With r2SCAN meta-GGA, we obtain for the 119Sn Mössbauer spectrum of Sn5As4P [I4/mmm] an average isomer shift relative to CaSnO3 or SnO2 of 2.52 mm/s.

With r2SCAN meta-GGA, we obtain for the 119Sn Mössbauer effect in Sn3InAg4Sr2 [P-4m2] an average isomer shift relative to CaSnO3 or SnO2 of 1.98 mm/s.

With r2SCAN meta-GGA, we obtain for the 119Sn Mössbauer effect in Sn3GaPd4La2 [P-4m2] an average isomer shift relative to CaSnO3 or SnO2 of 1.72 mm/s.

With r2SCAN meta-GGA, we obtain for the 119Sn Mössbauer effect in Sn3NiSr [I4mm] an average isomer shift relative to CaSnO3 or SnO2 of 2.18 mm/s.

With r2SCAN meta-GGA, we obtain for the 119Sn Mössbauer spectrum of Ba2CaAg3Sn4 [P-4m2] an average isomer shift relative to CaSnO3 or SnO2 of 2.15 mm/s.

With r2SCAN meta-GGA, we obtain for the 119Sn Mössbauer effect in Sn5Rh3Tb2 [Cmc21] an average isomer shift relative to CaSnO3 or SnO2 of 1.79 mm/s.

Calculations on the 119Sn Mössbauer effect in Sn3Ta2Sc4C3 [C2/c] with r2SCAN meta-GGA yield an average isomer shift relative to CaSnO3 or SnO2 of 2.10 mm/s.

With r2SCAN meta-GGA, we obtain for the 119Sn Mössbauer effect in Sn8Ag3Ba3 [C2/m] an average isomer shift relative to CaSnO3 or SnO2 of 2.40 mm/s.

With r2SCAN meta-GGA, we obtain for the 119Sn Mössbauer effect in Sn2AgCa [Cmcm] an average isomer shift relative to CaSnO3 or SnO2 of 2.02 mm/s.

Calculations on the 119Sn Mössbauer spectrum of Ba2Zn3AlSn4 [P-4m2] with r2SCAN meta-GGA yield an average isomer shift relative to CaSnO3 or SnO2 of 2.03 mm/s.

With r2SCAN meta-GGA, we obtain for the 119Sn Mössbauer spectrum of Y2CoSn2 [C2/m] an average isomer shift relative to CaSnO3 or SnO2 of 1.78 mm/s.

With r2SCAN meta-GGA, we obtain for the 119Sn Mössbauer effect in Sn2Zn2NaCs3 [Pm] an average isomer shift relative to CaSnO3 or SnO2 of 2.03 mm/s.

Calculations on the 119Sn Mössbauer effect in Sn4AuCa5 [P4/mmm] with r2SCAN meta-GGA yield an average isomer shift relative to CaSnO3 or SnO2 of 2.21 mm/s.

Calculations on the 119Sn Mössbauer effect in Sn3CoSc3 [C2/m] with r2SCAN meta-GGA yield an average isomer shift relative to CaSnO3 or SnO2 of 1.81 mm/s.

With r2SCAN meta-GGA, we obtain for the 119Sn Mössbauer spectrum of Ca2Pd3AgSn4 [P-4m2] an average isomer shift relative to CaSnO3 or SnO2 of 1.83 mm/s.

Calculations on the 119Sn Mössbauer effect in Sn5Co6Sm3 [Immm] with r2SCAN meta-GGA yield an average isomer shift relative to CaSnO3 or SnO2 of 1.74 mm/s.

With r2SCAN meta-GGA, we obtain for the 119Sn Mössbauer effect in Sn2Pt [P21/c] an average isomer shift relative to CaSnO3 or SnO2 of 2.17 mm/s.

With r2SCAN meta-GGA, we obtain for the 119Sn Mössbauer effect in Sn2Ni3La [P-62m] an average isomer shift relative to CaSnO3 or SnO2 of 1.62 mm/s.

With r2SCAN meta-GGA, we obtain for the 119Sn Mössbauer effect in Sn3Pd12Si [P4/mmm] an average isomer shift relative to CaSnO3 or SnO2 of 1.72 mm/s.

Calculations on the 119Sn Mössbauer spectrum of Ca5Pt2Sn5 [C2/m] with r2SCAN meta-GGA yield an average isomer shift relative to CaSnO3 or SnO2 of 2.04 mm/s.

With r²SCAN+rVV10, we obtain for the 119Sn Mössbauer spectrum of Sn5AsTe4 [I4] an average isomer shift relative to CaSnO3 or SnO2 of 3.22 mm/s.

Calculations on the 119Sn Mössbauer effect in Sn3Hg3Th2 [Pmmm] with r2SCAN meta-GGA yield an average isomer shift relative to CaSnO3 or SnO2 of 2.32 mm/s.

With r2SCAN meta-GGA, we obtain for the 119Sn Mössbauer effect in Sn2Ni2La [P4/nmm] an average isomer shift relative to CaSnO3 or SnO2 of 1.70 mm/s.

With r²SCAN+rVV10, we obtain for the 119Sn Mössbauer spectrum of Sn4SeS5 [C2/m] an average isomer shift relative to CaSnO3 or SnO2 of 2.44 mm/s.